DFT results

formula  symmetry  functional  bulk modulus [GPa]  experiment
hexagonal aluminum nitride  P-6m2  vdW-DF-C09  120  AlN (P63mc): bulk modulus = 200 GPa